Computed values

r2SCAN meta-GGA gives NiAu5(100) surface in C2/m (8.7 Å slab) an avg. NN distance r_NN of 2.675 Å, a film thickness (nucleus to nucleus) of 7.176 Å and a shortest interatomic contact of 2.625 Å.
r2SCAN meta-GGA gives Ta4W3Mo4(110) surface in C2/m (13.3 Å slab) an avg. NN distance r_NN of 2.687 Å, a film thickness (nucleus to nucleus) of 12.53 Å and a shortest interatomic contact of 2.560 Å.
r2SCAN meta-GGA predicts that MnFeAs(10-10) surface in P-62m (21.4 Å slab) has an avg. NN distance r_NN of 2.422 Å, a film thickness (nucleus to nucleus) of 20.71 Å and a shortest interatomic contact of 2.329 Å.
r2SCAN meta-GGA gives CaY2Pd(110) surface in P4/mmm (7.5 Å slab) an avg. NN distance r_NN of 3.093 Å, a film thickness (nucleus to nucleus) of 5.491 Å and a shortest interatomic contact of 2.822 Å.
r2SCAN meta-GGA gives Ni2AgCu5(110) surface in Pmm2 (4.2 Å slab) an avg. NN distance r_NN of 2.448 Å, a film thickness (nucleus to nucleus) of 2.466 Å and a shortest interatomic contact of 2.337 Å.
r2SCAN meta-GGA gives TaRh2Al(110) surface in P4/mmm (8.1 Å slab) an avg. NN distance r_NN of 2.597 Å, a film thickness (nucleus to nucleus) of 6.378 Å and a shortest interatomic contact of 2.540 Å.
r2SCAN meta-GGA gives the (010) surface of Pd3Au4Cu in C2/m (8.0 Å film) an avg. NN distance r_NN of 2.732 Å, a film thickness (nucleus to nucleus) of 6.114 Å and a shortest interatomic contact of 2.660 Å.
r2SCAN meta-GGA gives cubic magnesium germanide(110) surface (13.5 Å slab) an avg. NN distance r_NN of 2.723 Å, a film thickness (nucleus to nucleus) of 11.31 Å and a shortest interatomic contact of 2.685 Å.
r2SCAN meta-GGA gives the (001) surface of TaRh in P4/nmm (11.9 Å film) an avg. NN distance r_NN of 2.593 Å, a film thickness (nucleus to nucleus) of 9.876 Å and a shortest interatomic contact of 2.512 Å.
DFT (PBEsol) predicts that Co5Pt6Cu(010) surface in Cmmm (11.4 Å slab) has an avg. NN distance r_NN of 2.553 Å, a film thickness (nucleus to nucleus) of 9.457 Å and a shortest interatomic contact of 2.499 Å.
r2SCAN meta-GGA gives CaAuAl2(001) surface in Cmcm (10.5 Å slab) an avg. NN distance r_NN of 2.671 Å, a film thickness (nucleus to nucleus) of 9.695 Å and a shortest interatomic contact of 2.564 Å.
DFT (PBEsol) predicts that a (100) film of Zr2ZnAl (about 11 Å thick ({110} on the underlying tetragonal axes), with Ga for the outermost Al) has an avg. NN distance r_NN of 2.876 Å, a vertical height h between the lowest and highest atoms of 8.540 Å and a d_NN between a substituted site and the rest of the film of 2.886 Å.
r2SCAN meta-GGA gives PtTe(10-10) surface in P6_3/mmc (11.0 Å slab) an avg. NN distance r_NN of 2.775 Å, a film thickness (nucleus to nucleus) of 9.617 Å and a shortest interatomic contact of 2.757 Å.
r2SCAN meta-GGA predicts that Au3Sb2(010) surface in Ibam (5.7 Å slab) has an avg. NN distance r_NN of 2.729 Å, a film thickness (nucleus to nucleus) of 3.405 Å and a shortest interatomic contact of 2.697 Å.
r2SCAN meta-GGA predicts that Pt4Pd4Bi(100) surface in I4/mmm (8.5 Å slab) has an avg. NN distance r_NN of 2.713 Å, a film thickness (nucleus to nucleus) of 7.041 Å and a shortest interatomic contact of 2.667 Å.
r2SCAN meta-GGA gives the (100) surface of Ti2Ni in I4/mmm (13.4 Å film) an avg. NN distance r_NN of 2.522 Å, a film thickness (nucleus to nucleus) of 11.88 Å and a shortest interatomic contact of 2.432 Å.
r2SCAN meta-GGA gives TaW2Mo(010) surface in Imm2 (9.0 Å slab) an avg. NN distance r_NN of 2.704 Å, a film thickness (nucleus to nucleus) of 6.793 Å and a shortest interatomic contact of 2.676 Å.
HSE06 hybrid DFT gives Th2N2S(11-20) surface in P-3m1 (15.9 Å slab) an avg. NN distance r_NN of 2.445 Å, a film thickness (nucleus to nucleus) of 14.04 Å and a shortest interatomic contact of 2.223 Å.
r2SCAN meta-GGA predicts that AuAg3(010) surface in Cmcm (9.9 Å slab) has an avg. NN distance r_NN of 2.852 Å, a film thickness (nucleus to nucleus) of 8.294 Å and a shortest interatomic contact of 2.809 Å.
HSE06 hybrid DFT predicts that Cu2Ge3O8(100) surface in C2/m (9.6 Å slab) (remark: not the ground state) has an avg. NN distance r_NN of 1.869 Å, a film thickness (nucleus to nucleus) of 7.685 Å and a shortest interatomic contact of 1.824 Å.
r2SCAN meta-GGA gives Ag4SnSe5(001) surface in I4/m (10.9 Å slab) an avg. NN distance r_NN of 2.652 Å, a film thickness (nucleus to nucleus) of 8.396 Å and a shortest interatomic contact of 2.606 Å.
r2SCAN meta-GGA predicts that CoPt2Cu(11-20) surface in R3m (6.7 Å slab) has an avg. NN distance r_NN of 2.484 Å, a film thickness (nucleus to nucleus) of 5.330 Å and a shortest interatomic contact of 2.322 Å.
r2SCAN meta-GGA gives LaSc2Al3(110) surface in P4/mmm (12.2 Å slab) an avg. NN distance r_NN of 2.960 Å, a film thickness (nucleus to nucleus) of 10.44 Å and a shortest interatomic contact of 2.877 Å.
r2SCAN meta-GGA gives V2TaNbO8(001) surface in Immm (10.0 Å slab) an avg. NN distance r_NN of 1.937 Å, a film thickness (nucleus to nucleus) of 9.205 Å and a shortest interatomic contact of 1.867 Å.
r2SCAN meta-GGA gives GaAl3AsSb3(11-20) surface in P3m1 (8.5 Å slab) an avg. NN distance r_NN of 2.564 Å, a film thickness (nucleus to nucleus) of 7.111 Å and a shortest interatomic contact of 2.401 Å.
r2SCAN meta-GGA predicts that TiMnSb(100) surface in Pnma (13.4 Å slab) (remark: doubtful) has an avg. NN distance r_NN of 2.660 Å, a film thickness (nucleus to nucleus) of 11.64 Å and a shortest interatomic contact of 2.533 Å.
DFT (PBEsol) predicts that a (10-10) film of Pd6Sn2Si (film thickness ~12 Å, plane indexed on the ordered lattice, Pt replacing the outermost Pd atoms) has an avg. NN distance r_NN of 2.520 Å, a vertical height h between the lowest and highest atoms of 10.22 Å and a d_NN between a substituted site and the rest of the film of 2.446 Å.
HSE06 hybrid DFT predicts that CaLaAsSe(11-20) surface in R3m (8.6 Å slab) has an avg. NN distance r_NN of 2.886 Å, a film thickness (nucleus to nucleus) of 6.605 Å and a shortest interatomic contact of 2.859 Å.
r2SCAN+D3(BJ) gives a sheet of NbSe2IBr in P-1 (4 layers) an avg. NN distance r_NN of 2.585 Å, a vertical height h between the lowest and highest atoms of 24.76 Å and a mean spacing of neighbouring layers of 6.798 Å.
HSE06 hybrid DFT gives Ba5Se4Te(100) surface in Immm (7.0 Å slab) an avg. NN distance r_NN of 3.248 Å, a film thickness (nucleus to nucleus) of 5.080 Å and a shortest interatomic contact of 3.215 Å.
r2SCAN meta-GGA gives the (110) surface of PdAu2Sn2Sb2 in C2/m (3.9 Å film) an avg. NN distance r_NN of 2.687 Å, a film thickness (nucleus to nucleus) of 2.840 Å and a shortest interatomic contact of 2.675 Å.
r2SCAN meta-GGA gives AuSn5P4(110) surface in I4/mmm (11.1 Å slab) an avg. NN distance r_NN of 2.691 Å, a film thickness (nucleus to nucleus) of 8.689 Å and a shortest interatomic contact of 2.627 Å.